{"compound": "ZrTiO4", "space_group": "I41md", "method": "MS-PBEl", "remark": "doubtful: it includes the strain energy of another functional's geometry", "formation energy from the elements [eV atom⁻¹]": -3.18, "measured": "ZrTiO4 (Pbcn): formation enthalpy -2024.1 kJ/mol (298 K)"}